| crystal | space group | method | result |
|---|---|---|---|
| CsLiPu2F8 | P2/m | r2SCAN meta-GGA | hole mass (along b) 12 m_e; hole mass (along c) 27 m_e |
| ZnTiO3 | P-1 | r2SCAN meta-GGA | hole mass (at 9° from [110]) 2.6 m_e; hole mass (at 17° from [01−1]) 4.4 m_e; hole mass (at 25° from [10−1]) 6.9 m_e |
| Rb2PdI2Br4 | I4/mmm | r2SCAN+rVV10 | hole mass (in the ab plane) 1.1 m_e; hole mass (along c) 0.98 m_e |
| Ba2YAg5S6 | C2/m | r2SCAN meta-GGA | hole mass (along b) 0.61 m_e; hole mass (at 25° from c) 1.4 m_e; hole mass (at 25° from the normal to the bc plane) 2.6 m_e |
| Ca4HgBr8 | C2/m | r2SCAN+rVV10 | hole mass (along b) 0.98 m_e |
| PaBr4F | I4/m | r2SCAN+rVV10 | hole mass (in the ab plane) 3.7 m_e; hole mass (along c) 6.5 m_e |
| LaBiO4 | P21/c | r2SCAN meta-GGA | hole mass (at 4° from [101]) 2.3 m_e; hole mass (along b) 3.1 m_e; hole mass (at 4° from [10−1]) 11 m_e |
| NASICON-type LiTi2(PO4)3 | - | r2SCAN meta-GGA | hole mass (in the ab plane) 1.5 m_e; hole mass (along c) 7.1 m_e |
| RbTiP2O7 | P21/c | r2SCAN+U | hole mass (along b) 10 m_e |
| YUSe4 | C2/m | r2SCAN+rVV10 | hole mass (at 5° from the normal to the ab plane) 0.64 m_e; hole mass (along b) 2.0 m_e; hole mass (at 5° from a) 2.9 m_e |
| NaAlI4 | Pnma | r2SCAN+rVV10 | hole mass (along c) 1.4 m_e; hole mass (along b) 2.0 m_e; hole mass (along a) 6.1 m_e |
| Ti2VSe4 | C2/m | r2SCAN meta-GGA | hole mass (at 22° from [101]) 1.0 m_e; hole mass (along b) 1.4 m_e; hole mass (at 21° from [10−1]) 3.5 m_e |
| Ba3Lu2O5Se | P4/mmm | r2SCAN meta-GGA | hole mass (in the ab plane) 0.87 m_e |
| C2H7O8P2Yb | P-1 | r2SCAN+rVV10 | hole mass (at 8° from a) 3.0 m_e; hole mass (at 6° from c) 3.8 m_e; hole mass (at 6° from the normal to the ac plane) 28 m_e |
| Tl2HgSnCl4 | C2/m | r2SCAN+rVV10 | hole mass (along b) 0.37 m_e; hole mass (at 6° from [10−1]) 0.52 m_e; hole mass (at 22° from the normal to the ab plane) 0.96 m_e |
| Li(H2Se)(SeH) | C2/m | r2SCAN+rVV10 | hole mass (along b) 0.90 m_e; hole mass (at 16° from the normal to the bc plane) 0.93 m_e; hole mass (at 16° from c) 13 m_e |
| Pa2MoO6 | I4/mmm | r2SCAN meta-GGA | hole mass (in the ab plane) 3.0 m_e |
| ordered RaSe0.25S0.75 | Cmmm | r2SCAN+rVV10 | hole mass (along a) 1.0 m_e; hole mass (along c) 1.0 m_e; hole mass (along b) 1.2 m_e |
| KVPO4·H2O | Pmn21 | r2SCAN+U | hole mass (along a) 7.0 m_e; hole mass (along c) 17 m_e |
| Rb8O3Cl2 | C2/m | r2SCAN+rVV10 | hole mass (along c) 5.9 m_e; hole mass (along b) 13 m_e |
| CaI2 | P-3m1 | r2SCAN+rVV10 | hole mass (in the ab plane) 2.0 m_e; hole mass (along c) 0.43 m_e |
| Na2ZrSb2Se6 | C2/m | r2SCAN+rVV10 | hole mass (along b) 0.14 m_e; hole mass (at 7° from a) 0.32 m_e; hole mass (at 7° from the normal to the ab plane) 2.1 m_e |
| K5Cl4F | I4/mmm | r2SCAN+rVV10 | hole mass (in the ab plane) 2.3 m_e |
| RbKAu2F8 | I-4 | r2SCAN meta-GGA | hole mass (in the ab plane) 22 m_e; hole mass (along c) 41 m_e |
| Ca2InOsO6 | P21/c | r2SCAN meta-GGA | hole mass (normal to the ab plane) 2.0 m_e; hole mass (along b) 2.7 m_e; hole mass (along a) 3.4 m_e |
| Na2ZnSbH | P21/m | r2SCAN meta-GGA | hole mass (along b) 0.45 m_e; hole mass (at 6° from the normal to the ab plane) 0.77 m_e; hole mass (at 6° from a) 2.1 m_e |
| Y2S3 | P21/m | r2SCAN meta-GGA | hole mass (along [10−1]) 0.37 m_e; hole mass (along b) 1.9 m_e; hole mass (at 2° from [101]) 2.3 m_e |
| NaLiO2 | P63/mmc | r2SCAN meta-GGA | hole mass (in the ab plane) 3.5 m_e; hole mass (along c) 5.0 m_e |
| RbBiZnO3 | P21/m | r2SCAN meta-GGA | hole mass (along b) 3.2 m_e; hole mass (at 19° from the normal to the bc plane) 9.7 m_e; hole mass (at 19° from c) 36 m_e |
| CdTa(BF4)F6 | P21/c | r2SCAN meta-GGA | hole mass (at 3° from the normal to the ab plane) 26 m_e; hole mass (along b) 26 m_e |
| CuMn5Cl12 | C2/m | r2SCAN+U+rVV10 | hole mass (along b) 5.3 m_e; hole mass (along a) 5.8 m_e; hole mass (normal to the ab plane) 10 m_e |
| RbBaSb | P63/mmc | r2SCAN+rVV10 | hole mass (in the ab plane) 0.40 m_e; hole mass (along c) 0.12 m_e |